[PBEsol] orthorhombic Sc7Pd2Te2 in Imm2, orthorhombic: average DOS within approximately ±0.4 eV of the Fermi level = 0.988 states/eV per atom